DFT results

Within rev-vdW-DF2, AsS2 in P-3m1 is found to have an elastic stiffness coefficient c13 of 13.42 GPa, an elastic stiffness coefficient c33 of 38.17 GPa, an elastic stiffness coefficient c44 of 7.87 GPa and a Voigt-Reuss-Hill Poisson ratio ν_VRH of 0.309.
Within DFT (PBEsol), AlFePt in No. 194 is found to have an elastic stiffness coefficient c13 of 91.51 GPa, an elastic stiffness coefficient c33 of 312.7 GPa, an elastic stiffness coefficient c44 of 13.01 GPa, a maximum local spin moment of 2.587 μB and a Voigt-Reuss-Hill Poisson ratio ν_VRH of 0.401.
LiNaNb2Se4 in No. 164 was studied in DFT (PBEsol), where its elastic stiffness coefficient c13 equals 37.36 GPa, its elastic stiffness coefficient c33 equals 111.4 GPa, its elastic stiffness coefficient c44 equals 41.50 GPa, its Voigt-Reuss-Hill Poisson ratio ν_VRH equals 0.230, its vL (polycrystal) equals 4.754 km/s and its speed of sound (shear waves, polycrystal) equals 2.816 km/s.
Sc2SbS in R-3m was studied in r2SCAN meta-GGA, where its elastic stiffness coefficient c13 equals 60.92 GPa, its elastic stiffness coefficient c33 equals 143.5 GPa, its elastic stiffness coefficient c44 equals 69.91 GPa, its Voigt-Reuss-Hill Poisson ratio ν_VRH equals 0.238, its vL (polycrystal) equals 5.702 km/s and its speed of sound (shear waves, polycrystal) equals 3.345 km/s.
Ir8Mn in No. 139 was studied in r2SCAN meta-GGA, where its elastic stiffness coefficient c13 equals 222.2 GPa, its elastic stiffness coefficient c33 equals 547.4 GPa, its elastic stiffness coefficient c44 equals 250.0 GPa, its maximum local spin moment equals 3.382 μB, its Voigt-Reuss-Hill Poisson ratio ν_VRH equals 0.236 and its vL (polycrystal) equals 5.412 km/s.
Within DFT (PBEsol), Ca5CrNi2O8 in No. 123 is found to have an elastic stiffness coefficient c13 of 91.16 GPa, an elastic stiffness coefficient c33 of 196.8 GPa, an elastic stiffness coefficient c44 of 59.87 GPa, a maximum local spin moment of 2.625 μB, a Voigt-Reuss-Hill Poisson ratio ν_VRH of 0.285 and a vL (polycrystal) of 7.189 km/s.
AlGaMn in No. 131 was studied in r2SCAN meta-GGA, where its elastic stiffness coefficient c13 equals 43.36 GPa, its elastic stiffness coefficient c33 equals 291.3 GPa, its elastic stiffness coefficient c44 equals 64.84 GPa, its maximum local spin moment equals 2.378 μB, its Voigt-Reuss-Hill Poisson ratio ν_VRH equals 0.223 and its vL (polycrystal) equals 5.924 km/s.
Within optPBE-vdW, AlNiRu2 in No. 123 is found to have an elastic stiffness coefficient c13 of 180.7 GPa, an elastic stiffness coefficient c33 of 296.6 GPa, an elastic stiffness coefficient c44 of 154.5 GPa, a Voigt-Reuss-Hill Poisson ratio ν_VRH of 0.290, a vL (polycrystal) of 6.292 km/s and a speed of sound (shear waves, polycrystal) of 3.420 km/s.
AuCo2CuPt4 in No. 99 was studied in DFT (PBEsol), where its elastic stiffness coefficient c13 equals 193.2 GPa, its elastic stiffness coefficient c33 equals 292.6 GPa, its elastic stiffness coefficient c44 equals 86.54 GPa, its maximum local spin moment equals 1.956 μB, its Voigt-Reuss-Hill Poisson ratio ν_VRH equals 0.345 and its vL (polycrystal) equals 4.456 km/s.
Within DFT-LDA, 1T-S2V is found to have an elastic stiffness coefficient c13 of 25.57 GPa, an elastic stiffness coefficient c33 of 68.44 GPa, an elastic stiffness coefficient c44 of 33.13 GPa and a Voigt-Reuss-Hill Poisson ratio ν_VRH of 0.193.
Within r2SCAN meta-GGA, TaNb2MoCo8 in P3m1 is found to have an elastic stiffness coefficient c13 of 147.8 GPa, an elastic stiffness coefficient c33 of 328.3 GPa, an elastic stiffness coefficient c44 of 58.00 GPa, a maximum local spin moment of 1.819 μB, a Voigt-Reuss-Hill Poisson ratio ν_VRH of 0.355 and a vL (polycrystal) of 5.488 km/s.
Within GFN1-xTB (tight binding), B2NP in No. 122 is found to have an elastic stiffness coefficient c13 of 138.8 GPa, an elastic stiffness coefficient c33 of 442.6 GPa, an elastic stiffness coefficient c44 of 242.8 GPa, a Voigt-Reuss-Hill Poisson ratio ν_VRH of 0.171, a calculated Vickers hardness (empirical relation) of 30.98 GPa and a vL (polycrystal) of 12.74 km/s.
Within SG4, Cu2Ta in No. 139 is found to have an elastic stiffness coefficient c13 of 165.5 GPa, an elastic stiffness coefficient c33 of 200.6 GPa, an elastic stiffness coefficient c44 of 116.1 GPa, a Voigt-Reuss-Hill Poisson ratio ν_VRH of 0.362, a vL (polycrystal) of 4.509 km/s and a speed of sound (shear waves, polycrystal) of 2.099 km/s.
Co2Fe5Ni in No. 160 was studied in DFT (PBEsol), where its elastic stiffness coefficient c13 equals 112.0 GPa, its elastic stiffness coefficient c33 equals 411.4 GPa, its elastic stiffness coefficient c44 equals 79.73 GPa, its maximum local spin moment equals 2.633 μB, its Voigt-Reuss-Hill Poisson ratio ν_VRH equals 0.311 and its vL (polycrystal) equals 6.240 km/s.
Cs2AgCoCl6 in P-3m1 was studied in DFT (PBEsol), where its elastic stiffness coefficient c13 equals -0.19 GPa, its elastic stiffness coefficient c33 equals 27.77 GPa, its elastic stiffness coefficient c44 equals 1.95 GPa and its Voigt-Reuss-Hill Poisson ratio ν_VRH equals 0.274.
Cs2Na2Mg4Sb3As in I4mm was studied in HISS, where its elastic stiffness coefficient c13 equals 10.15 GPa, its elastic stiffness coefficient c33 equals 21.13 GPa, its elastic stiffness coefficient c44 equals 3.95 GPa, its Voigt-Reuss-Hill Poisson ratio ν_VRH equals 0.281, its vL (polycrystal) equals 2.964 km/s and its speed of sound (shear waves, polycrystal) equals 1.637 km/s.
Within DFT (PBEsol), AlCuS2 in No. 84 is found to have an elastic stiffness coefficient c13 of 3.79 GPa, an elastic stiffness coefficient c33 of 69.24 GPa, an elastic stiffness coefficient c44 of 3.45 GPa, a Voigt-Reuss-Hill Poisson ratio ν_VRH of 0.265, a vL (polycrystal) of 2.880 km/s and a speed of sound (shear waves, polycrystal) of 1.629 km/s.
VCuGa2 in P4/mmm was studied in DFT (PBEsol), where its elastic stiffness coefficient c13 equals 109.4 GPa, its elastic stiffness coefficient c33 equals 236.1 GPa, its elastic stiffness coefficient c44 equals 88.35 GPa, its Voigt-Reuss-Hill Poisson ratio ν_VRH equals 0.272, its vL (polycrystal) equals 5.693 km/s and its speed of sound (shear waves, polycrystal) equals 3.185 km/s.
Hf2SnTe10V2 in No. 164 was studied in rVV10, where its elastic stiffness coefficient c13 equals 16.49 GPa, its elastic stiffness coefficient c33 equals 43.71 GPa, its elastic stiffness coefficient c44 equals 9.49 GPa, its maximum local spin moment equals 1.568 μB and its Voigt-Reuss-Hill Poisson ratio ν_VRH equals 0.332.
Al2Te3 in No. 109 was studied in DFT (PBEsol), where its elastic stiffness coefficient c13 equals 6.26 GPa, its elastic stiffness coefficient c33 equals 27.74 GPa, its elastic stiffness coefficient c44 equals 13.25 GPa, its Voigt-Reuss-Hill Poisson ratio ν_VRH equals 0.265, its vL (polycrystal) equals 2.777 km/s and its speed of sound (shear waves, polycrystal) equals 1.571 km/s.
Within DFT (PBEsol), AlC2Cr2Ta in No. 194 is found to have an elastic stiffness coefficient c13 of 132.4 GPa, an elastic stiffness coefficient c33 of 362.1 GPa, an elastic stiffness coefficient c44 of 122.5 GPa, a maximum local spin moment of 1.015 μB, a Voigt-Reuss-Hill Poisson ratio ν_VRH of 0.229 and a vL (polycrystal) of 6.468 km/s.
AlRh2Ta in No. 123 was studied in HSE06 hybrid DFT, where its elastic stiffness coefficient c13 equals 169.6 GPa, its elastic stiffness coefficient c33 equals 393.0 GPa, its elastic stiffness coefficient c44 equals 132.3 GPa, its Voigt-Reuss-Hill Poisson ratio ν_VRH equals 0.290, its vL (polycrystal) equals 5.780 km/s and its speed of sound (shear waves, polycrystal) equals 3.144 km/s.
Within vdW-DF2, STa in No. 194 is found to have an elastic stiffness coefficient c13 of 126.0 GPa, an elastic stiffness coefficient c33 of 230.8 GPa, an elastic stiffness coefficient c44 of 122.9 GPa, a Voigt-Reuss-Hill Poisson ratio ν_VRH of 0.303, a vL (polycrystal) of 4.867 km/s and a speed of sound (shear waves, polycrystal) of 2.587 km/s.
Within DFT-LDA, CsIrS2 in No. 194 is found to have an elastic stiffness coefficient c13 of 53.29 GPa, an elastic stiffness coefficient c33 of 107.1 GPa, an elastic stiffness coefficient c44 of 45.71 GPa, a Voigt-Reuss-Hill Poisson ratio ν_VRH of 0.274, a vL (polycrystal) of 4.376 km/s and a speed of sound (shear waves, polycrystal) of 2.443 km/s.
Within DFT (PBEsol), AuPd2Ta in No. 139 is found to have an elastic stiffness coefficient c13 of 182.9 GPa, an elastic stiffness coefficient c33 of 325.7 GPa, an elastic stiffness coefficient c44 of 113.4 GPa, a Voigt-Reuss-Hill Poisson ratio ν_VRH of 0.335, a vL (polycrystal) of 4.678 km/s and a speed of sound (shear waves, polycrystal) of 2.329 km/s.
Within DFT (PBEsol), Ge6Ni6U in No. 191 is found to have an elastic stiffness coefficient c13 of 102.7 GPa, an elastic stiffness coefficient c33 of 367.3 GPa, an elastic stiffness coefficient c44 of 45.94 GPa, a maximum local spin moment of 1.739 μB, a Voigt-Reuss-Hill Poisson ratio ν_VRH of 0.350 and a vL (polycrystal) of 4.931 km/s.
BrCaHO in No. 186 was studied in r2SCAN meta-GGA, where its elastic stiffness coefficient c13 equals 25.74 GPa, its elastic stiffness coefficient c33 equals 62.62 GPa, its elastic stiffness coefficient c44 equals 18.03 GPa, its Voigt-Reuss-Hill Poisson ratio ν_VRH equals 0.292, its vL (polycrystal) equals 4.683 km/s and its speed of sound (shear waves, polycrystal) equals 2.537 km/s.
Within DFT (PBEsol), GaMn6Sn5Zr in No. 187 is found to have an elastic stiffness coefficient c13 of 55.31 GPa, an elastic stiffness coefficient c33 of 279.4 GPa, an elastic stiffness coefficient c44 of 67.85 GPa, a maximum local spin moment of 2.294 μB, a Voigt-Reuss-Hill Poisson ratio ν_VRH of 0.235 and a vL (polycrystal) of 5.388 km/s.
Within DFT (PBEsol), Sr3Sc2O6 in I4/mmm is found to have an elastic stiffness coefficient c13 of 65.06 GPa, an elastic stiffness coefficient c33 of 184.4 GPa, an elastic stiffness coefficient c44 of 47.87 GPa, a Voigt-Reuss-Hill Poisson ratio ν_VRH of 0.298, a vL (polycrystal) of 6.307 km/s and a speed of sound (shear waves, polycrystal) of 3.386 km/s.
BeCdHgS3 in No. 156 was studied in r2SCAN meta-GGA, where its elastic stiffness coefficient c13 equals 50.35 GPa, its elastic stiffness coefficient c33 equals 143.7 GPa, its elastic stiffness coefficient c44 equals 17.86 GPa, its Voigt-Reuss-Hill Poisson ratio ν_VRH equals 0.377, its vL (polycrystal) equals 4.077 km/s and its speed of sound (shear waves, polycrystal) equals 1.814 km/s.
Within r2SCAN meta-GGA, Al2CdZr in No. 123 is found to have an elastic stiffness coefficient c13 of 55.85 GPa, an elastic stiffness coefficient c33 of 189.9 GPa, an elastic stiffness coefficient c44 of 68.20 GPa, a Voigt-Reuss-Hill Poisson ratio ν_VRH of 0.223, a vL (polycrystal) of 5.821 km/s and a speed of sound (shear waves, polycrystal) of 3.475 km/s.
HfZrIr2Co2Tl2 in P-4m2 was studied in DFT (PBEsol), where its elastic stiffness coefficient c13 equals 164.6 GPa, its elastic stiffness coefficient c33 equals 224.8 GPa, its elastic stiffness coefficient c44 equals 87.33 GPa, its maximum local spin moment equals 1.008 μB, its Voigt-Reuss-Hill Poisson ratio ν_VRH equals 0.360 and its vL (polycrystal) equals 4.177 km/s.